Calculated properties

compound, system, method, remark, Cl-Mg distance in the product between the atoms that were meant to bond [Å]
(110) facet of MgF2, "ligand transfer F* + AlCl(CH3)2 → Cl* + AlF(CH3)2, which hands Cl to a top Mg atom (originally bonded to 5 F), 1.58 nm^2 surface supercell", r2SCAN+rVV10, the ligand ends on another atom, 3.78